Computed values

formula; space group; case; functional; remark; maximum zone-center phonon frequency (no LO-TO splitting) [cm⁻¹]
SiGe5; P21; -; PET-MAD-S 1.6 (machine-learned potential); without LO-TO splitting; 390
TiZn; Pm-3m; on the lattice of TiFe; SevenNet-0 (machine-learned potential); without LO-TO splitting; 324
ZrTa3C4; Pmmm; -; PET-OMat-S (machine-learned potential); without LO-TO splitting; 655
ordered Al₀.₅Ga₀.₅Bi; P4/mmm, no. 123; -; PET-OMAD-S (machine-learned potential); without LO-TO splitting; 144
NiCuAl₃; P-3m1, no. 164; -; EAM (force field); without LO-TO splitting; 309
InAl₂Sb₃; Imm2, no. 44; -; PBEsol; without LO-TO splitting; 307
AgCuCl2; P3m1; at 6 GPa; GFN1-xTB (tight binding); without LO-TO splitting; 325
BeZnSe2; P3m1; -; PBE; without LO-TO splitting; 492
Sb2S3; R-3m; -; vdW-DF-cx; without LO-TO splitting; 289
CoAl₃; Pm-3m, no. 221; -1.5% [111] uniaxial strain; MEAM (force field); without LO-TO splitting; 409
ordered Mg₂Si₀.₅Ge₀.₅; R-3m, no. 166; under biaxial strain of +0.8% in the (0001) plane; PBE; without LO-TO splitting; 279
Sc2PtPd; Fm-3m; -; PBE; without LO-TO splitting; 241